DFT results

According to DFT-PBEsol, neutral F_i in monoclinic AlAsGa3N3 [Cm] (relative to the pure elements, supercell of 32 atoms) has an E_f of -2.28 eV.
According to DFT-HSE06, tetragonal Fe-Pd compound FePd3 [I4/mmm] has a density of electronic states g(E) within roughly 0.4 eV on either side of the Fermi level of 0.397 states/eV per atom, an electron spin polarization in an energy window around E_F of -49.60 % and a maximum site-projected spin moment of 3.820 μ_B. Measurements on FePd3 (Cu3Au type, Pm-3m) find an ordered moment of 2.86 μB (for Fe).
According to DFT-HSE06, a nanosheet of trigonal MnSbTe [P3m1] (3 layers thick) has a magnetization M of 0.98 μ_B/atom.
At the r²SCAN+rVV10 level, a neutral Al vacancy in Pd4In3Al [R3] (32-atom cell, from the pure elements) (remark: doubtful) shows an E_f of 2.69 eV.
According to BEEF-vdW, rhombohedral Sr-Pd-In compound SrPd2In [R-3m] has a density of electronic states g(E) within roughly 0.4 eV on either side of the Fermi level of 0.480 states/eV per atom.
At the MACE-MPA-0 (machine-learned potential) level, rhombohedral Sr-Mg-Pd-Sn compound SrMgPd4Sn2 [R-3m] shows an incompressibility of 58 GPa.
According to DFT-r2SCAN, S_P in tetragonal LaOPTi [P4/nmm] (1 in every 8 substituted) has a density of electronic states g(E) within roughly 0.4 eV on either side of the Fermi level of 0.462 states/eV per atom.
According to optB86b-vdW+SOC, cubic Ti-Cr-Mn-Al compound TiCrMnAl [F-43m] has a magnetization M of 0.96 μ_B/atom.
At the DFT-r2SCAN level, monoclinic Ni-Zn compound NiZn13 (100) [C2/m] (10.4 Å thick) shows a surface energy σ of 0.98 J/m^2.
According to DFT-HSE06, the (010) face of orthorhombic Ca3Ga2Ge2 (calcium gallium germanide) [Immm] (8.9 Å thick) has a workfunction of 3.49 eV.
According to WC, cubic AuCuSi (gold copper silicide) [F-43m] (remark: doubtful) has a density of electronic states g(E) within roughly 0.4 eV on either side of the Fermi level of 0.390 states/eV per atom.
At the DFT-HSE06 level, a neutral Mo-on-W antisite (next to 3 As and 4 P) in W2Mo2P5As3 [Cm] (36-atom cell) shows a density of electronic states g(E) within roughly 0.4 eV on either side of the Fermi level of 0.138 states/eV per atom.